Simulation summary

Within DFT-r2SCAN, orthorhombic In2GaN3 (#44) (remark: without LO-TO splitting) is found to have a highest optical phonon frequency at Γ of 630 cm⁻¹. Zn2SeTe (P3m1) (+1.5% biaxial strain in the (11-20) plane, other dimensions held) was studied in DFT (LDA) (remark: without LO-TO splitting), where its highest optical phonon frequency at Γ equals 210 cm⁻¹.